formula  system  theory  remark  E(TS) − E(free molecule) − E(empty glass) [eV]  reaction barrier measured from the molecule's most stable state beside the bond [eV]
vitreous SiO₂  reaction Si-O + H2S → Si-SH + H-O of one molecule with one Si-O bond, attack at the Si of one SiO4 unit, 1.62 Å bond taken as typical, leaving O shared by 2 Si with a bridging angle of 142°  PBE0-D3(BJ) on r²SCAN+rVV10 geometries  barely checked against measurements; a learned potential made the glass; probably about 0.2 eV too low, to judge by coupled cluster on molecules  2.07  2.43